The reaction O-Hf(NEt2)3* + H2S → O-Hf(NEt2)2(SH)* + HNEt2 (co-reactant's ligand exchange; following O-H* + Hf(NEt2)4 → O-Hf(NEt2)3* + HNEt2; the grafted Hf is bonded to one O and one OH of the surface) on OH-terminated α-cristobalite SiO2(101), 4.9 single SiOH/nm² (surface supercell of 1.63 nm²) was studied in r²SCAN+rVV10, where its difference in zero-point energy between the transition state and the adsorbed state equals -0.08 eV, its ΔE_ZPE of the TS with respect to the separated reactants equals -0.01 eV, its ZPE shift of the initial-state adsorption energy (before reaction) equals 0.07 eV and its ZPE correction to the reaction energy, separated reactants → separated products equals 0.15 eV.
LuPdAl (P-62m) was studied in HSE06 (remark: not checked against measurements; the lattice has imaginary phonons at 295 K in one or more functionals), where its ρλ along the a axis at constant λ equals 17.5 ×10⁻¹⁶ Ω m², its ρλ along the c axis at constant λ equals 7.75 ×10⁻¹⁶ Ω m² and its directionally averaged resistivity–mean free path product, constant-λ approximation equals 12.3 ×10⁻¹⁶ Ω m².
Within binary-encounter-Bethe (BEB) theory on Hartree-Fock orbitals with an ωB97M-V threshold, gaseous SiHCl3 (name: trichlorosilane (TCS)) (remark: not checked against measurements) is found to have a total electron-impact ionization cross section at 12 eV of 0.0144 Å², a total electron-impact ionization cross section at 15 eV of 0.960 Å², a total electron-impact ionization cross section at 20 eV of 3.84 Å², a total electron-impact ionization cross section at 30 eV of 7.92 Å², a total electron-impact ionization cross section at 50 eV of 11.2 Å² and a total electron-impact ionization cross section at 70 eV of 11.8 Å².
Within rev-vdW-DF2, N overlayer of adatoms on Si-terminated CoSi2(111) (A = 1.12 nm²) (remark: not checked against measurements; the surface itself rearranges; at best metastable in rev-vdW-DF2; lies above a mixture of thinner and denser layers in rev-vdW-DF2) is found to have a mean reaction energy per adsorbate for forming the adlayer from N2(g), at 5.4 nm⁻² of 0.02 eV.